Relaxed structures from a DFT study of interstitial H near the interface of Si3N4 on the polar faces of GaN

They can include metastable forms and reference structures, such as a clean host or a free molecule. Learned potentials proposed many of the starting structures, and made any amorphous part.

A periodic cell (Ga150H43N292Si100, net moment 1 μB), relaxed in HSE06:
585
Lattice="11.0371 11.4701 0 -11.9201 11.4701 0 -0.2932 -0.2245 23.9293" pbc="T T T"
H -4.228 10.298 0.023
H 7.248 10.299 0.024
N -1.757 12.702 0.445
N 9.721 12.702 0.445
N 0.026 6.629 0.531
N -0.411 18.1 0.538
N -2.295 4.406 0.682
N -2.735 15.875 0.682
N 0.763 3.567 0.833
N 2.167 8.86 0.827
N -0.939 9.637 0.792
N -7.173 11.088 0.775
N 4.306 11.095 0.769
N -4.924 13.434 0.816
N 6.554 13.437 0.816
N -8.079 14.185 0.836
N 3.399 14.186 0.835
N 0.322 15.037 0.833
N -5.783 16.447 0.755
N 5.69 16.452 0.76
N 1.725 20.329 0.838
N -1.381 21.106 0.791
N 3.057 5.776 0.876
N -3.173 7.358 0.928
N -6.213 8.079 0.9
N 5.268 8.08 0.89
N -10.233 11.903 0.861
N 1.245 11.903 0.862
N 2.615 17.248 0.884
N -3.614 18.828 0.93
N -4.059 10.402 1.011
N 7.419 10.402 1.011
Ga 1.778 7.03 1.349
Ga -2.246 10.973 1.321
Ga 9.232 10.972 1.321
Ga -3.179 13.97 1.253
Ga 8.299 13.97 1.252
Ga 0.404 1.682 1.36
Ga -0.527 4.876 1.412
Ga 4.758 6.26 1.401
Ga -1.344 7.84 1.35
Ga 0.843 10.182 1.396
Ga -5.389 11.74 1.449
Ga 6.09 11.742 1.448
Ga -0.037 13.152 1.361
Ga -6.227 14.643 1.408
Ga 5.25 14.644 1.408
Ga -0.967 16.345 1.413
Ga 4.312 17.732 1.417
Ga 1.339 18.501 1.367
Ga -1.785 19.311 1.352
Ga 0.399 21.653 1.395
Ga 2.584 4.084 1.464
Ga -3.633 5.562 1.456
Ga -7.561 9.339 1.495
Ga 3.919 9.342 1.478
Ga -8.543 12.373 1.453
Ga 2.936 12.373 1.452
Ga 2.142 15.554 1.465
Ga -4.072 17.032 1.456
Ga -4.479 8.615 1.563
Ga 6.998 8.614 1.564
N 0.355 1.743 3.339
N -0.514 4.83 3.335
N 1.67 7.085 3.328
N -1.377 7.848 3.313
N -2.258 10.938 3.301
N 9.22 10.938 3.301
N -0.087 13.213 3.339
N -3.121 13.975 3.271
N 8.357 13.976 3.271
N -0.951 16.303 3.336
N -1.814 19.317 3.315
N 2.57 4.002 3.408
N -3.604 5.55 3.378
N 4.833 6.304 3.364
N -7.569 9.365 3.414
N 3.916 9.386 3.392
N 0.816 10.121 3.369
N -5.387 11.664 3.403
N 6.095 11.669 3.402
N -8.444 12.419 3.405
N 3.034 12.423 3.404
N -6.265 14.727 3.369
N 5.212 14.733 3.37
N 2.128 15.472 3.408
N -4.04 17.018 3.378
N 4.374 17.788 3.387
N 1.249 18.561 3.354
N 0.372 21.593 3.368
N -4.477 8.613 3.467
N 7.001 8.612 3.468
Ga 0.802 3.511 3.997
Ga -2.268 4.268 3.981
Ga 3.026 5.813 3.969
Ga -0.059 6.599 4.013
Ga -3.129 7.334 4.018
Ga 2.129 8.856 4.017
Ga -0.948 9.646 3.979
Ga -4.022 10.427 4.009
Ga 7.455 10.427 4.009
Ga -10.237 11.923 3.985
Ga 1.242 11.922 3.985
Ga -1.828 12.707 3.994
Ga 9.65 12.708 3.993
Ga -4.906 13.464 3.956
Ga 6.572 13.468 3.956
Ga -8.018 14.205 4.028
Ga 3.46 14.207 4.029
Ga 0.362 14.98 3.998
Ga -2.706 15.738 3.981
Ga -5.811 16.495 4.017
Ga 5.661 16.501 4.021
Ga 2.582 17.277 3.979
Ga -0.494 18.071 4.017
Ga -3.569 18.804 4.018
Ga 1.68 20.332 4.024
Ga -1.39 21.117 3.979
Ga -6.25 8.084 4.059
Ga 5.221 8.081 4.055
Ga -7.134 11.157 4.057
Ga 4.346 11.165 4.053
H 3.439 7.563 4.92
N -2.264 4.274 5.934
N -0.955 9.648 5.939
N -4.912 13.456 5.93
N 6.566 13.457 5.93
N -2.704 15.744 5.934
N 2.581 17.275 5.947
N -1.392 21.116 5.939
N -1.386 1.223 5.957
N 0.806 3.507 5.954
N 3.017 5.785 5.964
N -0.068 6.581 5.962
N -3.136 7.343 5.96
N -6.251 8.094 5.993
N 5.245 8.099 6.009
N -9.348 8.874 5.972
N 2.116 8.887 5.988
N -4.026 10.413 5.961
N 7.457 10.416 5.962
N -7.135 11.156 6.001
N 4.344 11.159 5.999
N -10.232 11.926 5.96
N 1.245 11.932 5.961
N -1.828 12.693 5.958
N -8.017 14.207 5.979
N 3.461 14.213 5.979
N 0.367 14.982 5.954
N -5.803 16.501 5.961
N 5.674 16.502 5.963
N -0.506 18.052 5.964
N -3.572 18.812 5.96
Ga 0.378 1.728 6.623
Ga -2.716 2.492 6.585
Ga 2.572 4.004 6.607
Ga -0.5 4.787 6.592
Ga -3.594 5.552 6.565
Ga 4.788 6.294 6.608
Ga 1.705 7.082 6.603
Ga -1.377 7.877 6.603
Ga -4.475 8.623 6.579
Ga 7.02 8.628 6.585
Ga -7.584 9.369 6.614
Ga 3.896 9.375 6.62
Ga -10.669 10.15 6.62
Ga 0.796 10.163 6.627
Ga -2.266 10.912 6.612
Ga 9.218 10.912 6.612
Ga -5.361 11.678 6.6
Ga 6.119 11.679 6.599
Ga -8.473 12.43 6.622
Ga 3.004 12.435 6.621
Ga -0.063 13.205 6.623
Ga -3.158 13.963 6.585
Ga -6.246 14.711 6.592
Ga 5.232 14.713 6.592
Ga 2.136 15.494 6.599
Ga -0.94 16.259 6.592
Ga -4.035 17.022 6.565
Ga 4.342 17.768 6.6
Ga 1.272 18.554 6.594
Ga -1.814 19.346 6.603
N -2.72 2.496 8.539
N -0.487 4.789 8.544
N -3.599 5.564 8.503
N -6.69 6.287 8.547
N 1.715 7.086 8.541
N -4.482 8.626 8.523
N 7 8.627 8.528
N -3.162 13.967 8.539
N -6.253 14.706 8.544
N 5.226 14.706 8.544
N -0.929 16.26 8.544
N -4.04 17.034 8.503
N 1.276 18.557 8.536
N 0.388 1.726 8.596
N 2.576 4.014 8.564
N 4.789 6.286 8.552
N -1.37 7.903 8.553
N -7.586 9.355 8.553
N 3.892 9.356 8.557
N -10.663 10.146 8.591
N 0.812 10.15 8.597
N -2.266 10.908 8.573
N 9.214 10.908 8.573
N -5.373 11.664 8.562
N 6.107 11.664 8.562
N -8.474 12.434 8.578
N 3.004 12.435 8.577
N -0.054 13.199 8.596
N 2.136 15.488 8.558
N -1.811 19.373 8.553
Ga -2.274 4.299 9.129
Ga -0.056 6.599 9.143
Ga -3.145 7.353 9.123
Ga -6.245 8.08 9.142
Ga 5.236 8.081 9.143
Ga -2.715 15.769 9.13
Ga -0.495 18.07 9.14
Ga -3.584 18.822 9.125
Ga -1.393 1.227 9.194
Ga 0.832 3.512 9.243
Ga -5.351 5.016 9.158
Ga 3.013 5.797 9.201
Ga -9.345 8.857 9.221
Ga 2.132 8.859 9.223
Ga -4.037 10.396 9.191
Ga 7.444 10.398 9.193
Ga -7.159 11.139 9.178
Ga 4.32 11.141 9.179
Ga -1.834 12.698 9.194
Ga -4.927 13.448 9.189
Ga 6.551 13.448 9.188
Ga -8.022 14.217 9.218
Ga 3.456 14.22 9.215
Ga 0.392 14.985 9.24
Ga -5.791 16.484 9.161
Ga 2.572 17.269 9.2
Ga -0.936 9.678 9.287
Ga -10.214 11.91 9.281
Ga 1.265 11.913 9.283
Ga -1.374 21.148 9.285
N -3.135 7.374 11.038
N -3.575 18.843 11.039
N -1.416 1.241 11.134
N -2.279 4.337 11.054
N -5.336 4.981 11.109
N 3.006 5.801 11.147
N -0.061 6.632 11.062
N -6.232 8.042 11.079
N 5.247 8.042 11.08
N -7.198 11.088 11.114
N 4.281 11.089 11.115
N -1.857 12.711 11.135
N -2.72 15.807 11.054
N -5.777 16.45 11.111
N 2.564 17.271 11.146
N -0.501 18.102 11.06
N 0.829 3.527 11.238
N -9.333 8.83 11.179
N 2.145 8.83 11.18
N -4.05 10.391 11.161
N 7.429 10.392 11.163
N -4.927 13.429 11.157
N 6.552 13.43 11.156
N -8.023 14.224 11.173
N 3.455 14.225 11.171
N 0.388 14.998 11.236
N -0.926 9.739 11.32
N -10.203 11.894 11.261
N 1.276 11.895 11.262
N -1.367 21.209 11.319
Ga -2.705 2.562 11.698
Ga -0.518 4.864 11.655
Ga -3.606 5.619 11.716
Ga -6.68 6.247 11.708
Ga 4.799 6.246 11.708
Ga -1.389 7.893 11.735
Ga -4.48 8.582 11.706
Ga 6.999 8.582 11.707
Ga -7.548 9.276 11.748
Ga 3.931 9.277 11.749
Ga -5.444 11.625 11.718
Ga 6.035 11.626 11.719
Ga -3.146 14.032 11.699
Ga -0.959 16.335 11.654
Ga -4.047 17.089 11.718
Ga -1.829 19.363 11.735
Ga 0.353 1.71 11.846
Ga 1.674 7.05 11.818
Ga -0.088 13.181 11.845
Ga -6.253 14.683 11.776
Ga 5.225 14.684 11.774
Ga 1.233 18.52 11.818
Ga 2.606 4.05 11.923
Ga -2.351 10.999 11.864
Ga 9.128 10.999 11.865
Ga -8.43 12.429 11.861
Ga 3.049 12.43 11.861
Ga 2.164 15.521 11.922
Ga -10.55 10.102 12.007
Ga 0.929 10.103 12.007
H 0.203 1.517 13.389
H -8.175 12.581 13.444
H 3.303 12.582 13.444
H -0.228 12.988 13.389
N -2.531 2.946 13.55
N -0.681 5.193 13.588
N -3.393 5.767 13.632
N -6.462 6.088 13.604
N 5.017 6.088 13.604
N -1.486 7.809 13.631
N -4.498 8.268 13.596
N 6.981 8.268 13.596
N -5.812 11.479 13.553
N 5.667 11.479 13.553
N -2.973 14.417 13.55
N -1.122 16.664 13.588
N -3.834 17.237 13.633
N -1.927 19.28 13.631
N 1.396 7.127 13.741
N -7.423 8.669 13.742
N 4.056 8.669 13.742
N 0.955 18.598 13.74
N 2.95 4.272 13.801
N 2.508 15.743 13.8
N -2.894 11.466 13.939
N 8.585 11.466 13.94
N -6.344 14.593 13.874
N 5.135 14.594 13.873
H -0.015 4.53 14.01
N -9.913 9.81 13.96
N 1.566 9.81 13.96
H -0.456 16.001 14.01
Si -2.322 4.567 14.079
H -7.215 9.602 14.126
H 4.264 9.602 14.127
H -5.375 14.847 14.092
H 6.104 14.848 14.091
Si -2.763 16.037 14.079
Si -3.081 7.407 14.151
Si -5.985 7.597 14.194
Si 5.493 7.597 14.195
Si -3.522 18.878 14.152
Si -0.222 6.83 14.265
Si -0.663 18.301 14.265
Si -7.368 16.108 14.361
Si 4.11 16.108 14.361
H 0.459 2.65 14.464
Si 2.381 8.333 14.482
H -2.155 10.972 14.488
H 9.323 10.971 14.489
H 0.014 14.122 14.464
Si 1.939 19.803 14.482
Si -4.517 11.178 14.624
Si 6.961 11.179 14.624
Si -6.311 12.803 14.587
Si 5.167 12.804 14.587
Si -3.078 13.183 14.715
Si 8.401 13.183 14.715
N 0.558 3.394 15.157
N 0.116 14.865 15.157
Si 2.178 3.907 15.273
Si -10.579 10.593 15.255
Si 0.899 10.593 15.256
N -4.657 12.842 15.288
N 6.821 12.842 15.288
Si 1.737 15.377 15.272
N -10.394 12.269 15.511
N 1.085 12.269 15.51
N -2.269 4.319 15.744
N -0.802 10.644 15.678
N -2.711 15.789 15.745
N -1.244 22.114 15.678
N -8.551 14.208 15.848
N 2.927 14.208 15.847
N -1.372 1.833 15.908
N -5.787 7.642 15.905
N 5.692 7.642 15.905
N -3.013 7.849 15.857
N -4.889 10.17 15.926
N 6.589 10.17 15.926
N -7.259 11.933 15.904
N 4.22 11.934 15.905
N -1.813 13.303 15.908
N -3.454 19.32 15.858
N -0.392 6.78 16.014
N -0.834 18.25 16.014
N -7.219 16.296 16.091
N 4.259 16.297 16.091
Si -0.86 3.456 16.172
N -8.674 8.037 16.17
N 2.805 8.037 16.171
Si -1.302 14.926 16.172
Si -0.094 0.8 16.282
Si -0.536 12.27 16.282
Si -8.895 12.645 16.28
Si 2.583 12.646 16.28
H -2.43 5.105 16.358
N 1.948 5.25 16.404
Si -4.443 8.583 16.437
Si 7.036 8.583 16.437
H -2.872 16.575 16.358
N 1.507 16.721 16.403
Si -1.674 7.577 16.897
Si -7.102 7.924 16.9
Si 4.377 7.924 16.9
N -10.189 10.021 16.895
N 1.289 10.022 16.895
Si -6.205 10.862 16.918
Si 5.273 10.862 16.918
Si -2.116 19.047 16.898
Si -7.388 14.806 16.985
Si 4.09 14.807 16.984
H -5.509 13.515 17.065
H 5.97 13.516 17.065
Si 3.443 5.389 17.205
Si 0.491 5.746 17.154
Si 3.001 16.86 17.204
Si 0.05 17.217 17.154
Si -0.362 10.193 17.298
Si -0.804 21.663 17.298
N -7.233 9.573 17.521
N 4.246 9.573 17.521
N -0.409 4.209 17.613
Si -8.966 9.159 17.597
Si 2.512 9.159 17.597
N -0.85 15.68 17.613
N -6.235 13.818 17.718
N 5.244 13.82 17.718
H -4.666 6.045 17.842
H -5.108 17.518 17.843
N -1.176 8.909 17.935
N -9.329 12.822 17.925
N 2.148 12.824 17.924
N -1.617 20.379 17.935
N -0.141 0.309 18.003
N -0.583 11.779 18.003
N -2.077 6.426 18.09
N 4.063 6.695 18.101
N -2.518 17.897 18.09
N 3.621 18.165 18.101
N 3.499 3.999 18.205
N -4.396 8.765 18.151
N 7.084 8.765 18.151
N -5.076 11.586 18.173
N 6.403 11.587 18.173
N 3.056 15.47 18.203
H -9.877 12.083 18.335
H 1.603 12.083 18.336
N 0.603 6.744 18.585
N 0.162 18.214 18.586
H -3.178 13.61 18.681
H 8.3 13.61 18.682
Si -3.548 5.988 18.798
Si -3.989 17.458 18.798
Si -4.111 10.357 18.876
Si 7.368 10.358 18.875
Si -9.243 14.194 18.94
Si 2.235 14.195 18.939
Si -1.414 3.887 19.05
N -1.824 2.205 19.119
N -2.265 13.675 19.119
Si -1.855 15.357 19.05
Si -6.02 12.743 19.151
Si 5.46 12.744 19.151
N -3.12 4.423 19.34
N -9.367 8.842 19.331
N 2.112 8.842 19.331
N -3.562 15.893 19.338
Si -1.11 0.681 19.419
Si -0.909 6.51 19.375
Si -1.552 12.151 19.419
Si -1.351 17.98 19.375
N -2.5 10.67 19.495
N 8.979 10.67 19.495
Si -1.37 9.293 19.635
Si -1.811 20.764 19.635
Si -4.975 8.121 19.715
Si 6.504 8.121 19.716
Si 4.278 6.273 19.821
Si 3.836 17.743 19.821
Si 1.604 7.261 19.934
Si 1.163 18.732 19.935
N 1.307 3.026 19.968
N -6.94 11.396 19.952
N 4.539 11.398 19.95
N 0.865 14.498 19.968
N -0.544 4.974 20.074
N -8.096 13.754 20.116
N 3.382 13.756 20.114
N -0.986 16.445 20.076
N -3.98 6.856 20.246
N -6.491 16.368 20.175
N 4.987 16.369 20.176
N -4.42 18.326 20.247
N 2.566 5.858 20.268
N -1.583 7.771 20.316
N -6.582 7.921 20.267
N 4.898 7.921 20.267
N -4.837 9.749 20.314
N 6.642 9.75 20.314
N 2.124 17.328 20.269
N -2.023 19.241 20.317
Si -4.366 4.042 20.437
N -5.519 13.945 20.361
N 5.959 13.946 20.362
Si -4.806 15.51 20.435
N -9.778 11.786 20.503
N 1.7 11.787 20.501
Si 1.129 4.654 20.611
N -0.024 9.886 20.582
Si -9.758 10.059 20.572
Si 1.721 10.06 20.571
Si 0.687 16.125 20.612
N -0.466 21.357 20.582
Si -6.694 9.736 20.799
Si 4.785 9.737 20.797
Si -8.144 12.194 20.799
Si 3.334 12.196 20.796
Si -7.02 14.828 20.755
Si 4.457 14.83 20.755
N -0.485 0.932 21.137
Si 1.135 1.597 21.052
H -0.381 10.698 21.098
N -0.926 12.401 21.137
Si 0.693 13.068 21.052
H -0.823 22.169 21.099
Si -2.787 7.368 21.466
N 0.695 7.357 21.544
H 0.15 8.217 21.493
Si -3.227 18.839 21.468
N 0.255 18.828 21.546
H -0.291 19.688 21.496
N -8.336 9.884 21.666
N 3.143 9.886 21.663
Si -4.214 10.087 21.913
Si 7.265 10.088 21.913
N -4.115 4.297 22.174
N -3.546 11.743 22.153
N 7.932 11.745 22.151
N -4.552 15.765 22.171
N 0.774 4.826 22.319
N -3.279 8.736 22.32
N 8.2 8.737 22.32
N 0.333 16.296 22.321
N -1.936 6.02 22.355
N -5.946 10.143 22.398
N 5.533 10.145 22.396
N -7.399 15.096 22.411
N 4.076 15.1 22.412
N -2.374 17.492 22.359
Si -1.669 1.253 22.505
N 1.678 2.299 22.537
N -1.356 3.028 22.524
H -4.348 12.284 22.492
H 7.128 12.29 22.479
N -7.845 12.403 22.474
N 3.635 12.407 22.47
Si -2.11 12.723 22.505
N 1.236 13.769 22.537
N -1.796 14.498 22.524
H -5.988 6.114 22.561
H 5.495 6.11 22.559
Si -0.171 6.229 22.636
Si -0.609 17.701 22.642
Si -2.509 4.391 22.836
Si -2.948 15.861 22.836
Si -6.129 16.183 22.935
Si 5.345 16.187 22.939
Si 0.381 3.349 23.04
Si -7.423 10.824 22.954
Si 4.057 10.829 22.95
Si -8.491 13.871 23.044
Si 2.987 13.873 23.043
Si -0.061 14.819 23.041
H 1.924 8.643 23.737
H -1.3 9.397 23.702
H 1.487 20.106 23.748
H -1.743 20.866 23.702
H -3.517 7.292 23.849
H -6.465 7.909 23.812
H 5.021 7.912 23.802
H -3.957 18.763 23.85
